{"formula": "Ba3Sc2NbO9", "sg": "P-3m1", "xc": "OFR2", "electronic DOS in a window of about ±0.4 eV centered on the Fermi energy [states/eV per atom]": 0.553}
{"formula": "Hf2AlGe4", "sg": "P-4m2", "case": "Nb substituting for Hf, 1 of 8 replaced", "xc": "r2SCAN", "electronic DOS in a window of about ±0.4 eV centered on the Fermi energy [states/eV per atom]": 0.246}
{"formula": "TiMo5Al2", "sg": "R-3m", "case": "neutral Mo vacancy (next to 4 Al, 9 Mo and 1 Ti), 32-atom cell", "xc": "r²SCAN+SOC", "electronic DOS in a window of about ±0.4 eV centered on the Fermi energy [states/eV per atom]": 0.774}
{"formula": "NbVInC", "sg": "P-3m1", "xc": "r2SCAN", "electronic DOS in a window of about ±0.4 eV centered on the Fermi energy [states/eV per atom]": 0.556}
{"formula": "CaMg4Rh", "sg": "Pmma", "case": "neutral Ca vacancy, 48-site supercell", "xc": "HSE06", "electronic DOS in a window of about ±0.4 eV centered on the Fermi energy [states/eV per atom]": 0.442}
{"formula": "Ca2Cu", "sg": "Pnma", "xc": "PBEsol", "electronic DOS in a window of about ±0.4 eV centered on the Fermi energy [states/eV per atom]": 0.780}
{"formula": "Ba2Au3Si", "sg": "Pmm2", "xc": "r2SCAN", "electronic DOS in a window of about ±0.4 eV centered on the Fermi energy [states/eV per atom]": 0.523}
{"formula": "BaMgAg", "sg": "Pnma", "xc": "HSE06", "electronic DOS in a window of about ±0.4 eV centered on the Fermi energy [states/eV per atom]": 0.617}
{"formula": "Ca4MgAg5", "sg": "P4/mmm", "case": "Sn substituting for Mg, 1 of 4 replaced", "xc": "PBEsol", "electronic DOS in a window of about ±0.4 eV centered on the Fermi energy [states/eV per atom]": 0.536}
{"formula": "La3W2N6", "sg": "I4/mmm", "case": "neutral interstitial B atom, 33-site supercell", "xc": "HSE06", "electronic DOS in a window of about ±0.4 eV centered on the Fermi energy [states/eV per atom]": 0.185}
{"formula": "Ca3LaPt8", "sg": "P3m1", "xc": "MGGAC", "electronic DOS in a window of about ±0.4 eV centered on the Fermi energy [states/eV per atom]": 0.515}
{"formula": "SrYZn2Ga2", "sg": "C2/m", "xc": "WC", "electronic DOS in a window of about ±0.4 eV centered on the Fermi energy [states/eV per atom]": 0.390}
{"formula": "SrPdSn3", "sg": "I4mm", "xc": "optB88-vdW", "electronic DOS in a window of about ±0.4 eV centered on the Fermi energy [states/eV per atom]": 0.323}
{"formula": "Na2RaAs2", "sg": "I4/mmm", "case": "Si substituting for As, 1 of 18 replaced", "xc": "PBEsol", "electronic DOS in a window of about ±0.4 eV centered on the Fermi energy [states/eV per atom]": 0.293}
{"formula": "Zr2TaSe5Te", "sg": "P1", "case": "neutral Ta interstitial, 36-atom cell", "xc": "r²SCAN+D3(BJ)", "electronic DOS in a window of about ±0.4 eV centered on the Fermi energy [states/eV per atom]": 0.410}
{"formula": "Y2HfN3", "sg": "P-3m1", "case": "neutral N vacancy (next to 3 Hf and 3 Y), 24-atom cell", "xc": "r2SCAN", "electronic DOS in a window of about ±0.4 eV centered on the Fermi energy [states/eV per atom]": 0.222}